DFT results

In the lab, RbSb (P212121) shows a band gap of 0.88 eV. HSE06 gives RbSb (No. 19) a computed VBM–CBM gap of 1.1 eV.

r²SCAN gives the (010) surface of Mn3FeB2 (Fmm2) a surface energy of 2.5 J/m2.